Computed values

Task: estimate the r2SCAN+rVV10//rev-vdW-DF2 result for the elementary step acac* → CH3C(O)CHC(CH2)O* + H* on the (111) surface of rhodium (acac: acetylacetonate) (remark: not checked against measurements; the slab's lower magnetic state isn't used).
Answer: reaction energy (each species adsorbed separately) -0.41 eV

Task: estimate the ωB97M-V//r2SCAN+rVV10 result for the reaction MoO2Cl2 → MoO2Cl2* (in which the surface's O-Si bond parts) at a full inhibitor layer of butanethiol (bound by BuSH → C4H9S* + H*; 0.7 per nm²) on dried amorphous SiO2, with strained, exposed Si and 1.4 free OH per nm² (1.45 nm² cell) (remark: not checked against measurements; one patch of a glass that a learned potential made; the slab has a lower form).
Answer: reaction energy (from the separated reactants to the adsorbed products) -1.40 eV

Task: estimate the ωB97M-V//r2SCAN+rVV10 with a CCSD(T) cluster correction result for the reaction N-H* + BCl3 → N-BCl2* + HCl on amorphous Si3N4 with 4.3 NH2 and 4.3 NH per nm² (1.16 nm² cell) (remark: not checked against measurements; its edge-sharing tetrahedra may be unusually reactive; one patch of a glass that a learned potential made; the adsorbed by-product has given its proton to another atom; the slab has a lower form).
Answer: reaction energy (from the separated reactants to the adsorbed products) -1.38 eV and desorption energy of the gaseous product 0.71 eV

Task: estimate the optB88-vdW//rev-vdW-DF2 result for the reaction CH2CCH2* → CH2CCH* + H* on Mo(111) (remark: not checked against measurements).
Answer: reaction energy (each species adsorbed separately) -0.63 eV